First-principles data

TiO2-II (space group Pbcn)
functional: vdW-DF-cx
hole effective mass (harmonic mean over directions): 1.441 m_e
observed: TiO2 (anatase, I41/amd): hole mass = 0.8 m_e

Sc2InN3 (space group No. 164)
functional: PBEsol
hole effective mass (harmonic mean over directions): 0.398 m_e

Al2GaAs3 (space group No. 119), +1% biaxial strain in the (110) plane
functional: SCAN
hole effective mass (harmonic mean over directions): 0.198 m_e
strain-induced change in total energy: 1.836 meV/atom
mean in-plane normal stress in the tension-positive convention: 1.203 GPa

matlockite-type SrFBr (space group No. 129), +1.8% shear strain between [001] and [110]
functional: PBEsol
hole effective mass (harmonic mean over directions): 1.117 m_e
strain-induced change in total energy: 0.602 meV/atom
shear stress: 0.505 GPa

KLi6BiO6 (space group No. 166), +1.5% uniaxial strain along [1-100], other dimensions held
functional: PBEsol
hole effective mass (harmonic mean over directions): 1.722 m_e

Mg2CaHgO4 (space group No. 160), at 15 GPa
functional: r2SCAN+D3(BJ)
remark: doubtful
hole effective mass (harmonic mean over directions): 2.035 m_e

ordered W0.5Mo0.5O3 (space group No. 65)
functional: PBE
remark: doubtful: the gap is so narrow that the bands may be inverted
hole effective mass (harmonic mean over directions): 1.992 m_e

rhombohedral BaTiO3 (space group No. 160), -1.5% uniaxial strain along [0001]
functional: PBEsol
hole effective mass (harmonic mean over directions): 1.204 m_e
strain-induced change in total energy: 2.586 meV/atom
uniaxial stress (tension positive): -3.921 GPa

orthorhombic Ca2Si (space group Pnma), -1% uniaxial strain along [010]
functional: PBEsol
remark: doubtful: the gap is so narrow that the bands may be inverted
hole effective mass (harmonic mean over directions): 0.417 m_e

Li6NbAsO8 (space group No. 3), +3% uniaxial strain along [010], other dimensions held
functional: vdW-DF-C09
remark: doubtful
hole effective mass (harmonic mean over directions): 1.879 m_e

TiSi5C6 (space group No. 156)
functional: PBE
hole effective mass (harmonic mean over directions): 0.868 m_e

spinel Y2CdS4 (space group No. 227), +3% biaxial strain in the (001) plane
functional: GLLB-SC
hole effective mass (harmonic mean over directions): 0.757 m_e